Calculated properties

With r²SCAN+U, we obtain for FeTi₄(PO₄)₆ (C2, no. 5) a m*_DOS (electrons) of 17 mₑ, a CB effective density of states at 300 K of 1.8e+21 cm^-3, an energy difference from the first conduction band to the next with the same spin of 0.10 eV, a separation between the spin-up and spin-down conduction band minima of 0.01 eV, a mh* (DOS) of 13 mₑ and a hole effective density of states (Nv) at 300 K of 1.2e+21 cm^-3.
Calculations on LiYSiO₄ (P2₁/c, no. 14) with r²SCAN yield a hole effective mass at 14° from [101̄] of 1.6 mₑ, a hole effective mass at 25° from [101] of 4.4 mₑ and a hole effective mass along [010] of 5.8 mₑ.
With r²SCAN, we obtain for Pd₂AuBi intermetallic (P4/mmm, no. 123) an average QTAIM charge of Pd of -0.16 e, an average QTAIM charge of Au of -0.25 e and an average QTAIM charge of Bi of 0.57 e.
Calculations on Sc6GeSi2S3 (C2/m) with r²SCAN yield a plasma frequency ωp of 2.88 eV, an rms electron group velocity at EF of 5.34 ×10⁵ m/s, a ρλ of 33.3 ×10⁻¹⁶ Ω m², a minimum plasma energy ħω_p of 2.43 eV, a plasma frequency along the direction where it is highest of 3.14 eV and a figure of merit ρλ along the optimal transport axis of 28.0 ×10⁻¹⁶ Ω m².